r²SCAN predicts that Al2Ga3N3As2 (space group C2, monoclinic) has an E_f of -0.65 eV/atom.
GGA-PBEsol gives Pb substituting for Si (9-fold site) in BaRh6Si4 (space group P-6m2) (1 in 12) a mean density of states in a window of roughly ±0.4 eV centred on EF of 0.397 states/eV per atom.
HSE06 gives the (110) surface of LaYInGa (space group P4mm) (13.0 Å film) a vacuum work function of 3.44 eV.
HISS predicts that a neutral oxygen monovacancy (site 1 of 4) in Pb2HfTiO6 (space group Cm, monoclinic) (30-atom host supercell) has a calculated widest DOS gap near the Fermi level EF of 2.238 eV and a calculated occupied-unoccupied gap of 1.621 eV.
PBEsol+DMFT predicts that Ti6CuTeSe (space group P-6, hexagonal) has a calculated band-gap energy of 0.00 eV.
HSEsol gives copper-site palladium in RuCu3Al8 (space group Pm-3m, cubic) (1 out of 6) a mean density of states in a window of roughly ±0.4 eV centred on EF of 0.350 states/eV per atom.
HSE06 predicts that a neutral palladium monovacancy (next to 4 Bi and 8 Pd) in MnPd6Bi (space group P4/mmm, tetragonal) (32-atom host supercell) has a mean density of states in a window of roughly ±0.4 eV centred on EF of 0.388 states/eV per atom, a degree of spin polarisation around EF of -5.44 %, a total spin magnetic moment of the cell of 19.05 μB and a largest local spin magnetic moment μ_spin of 4.506 μB.
r²SCAN predicts that Ir3Sn4 (space group R-3m) has an E_f of -0.24 eV/atom.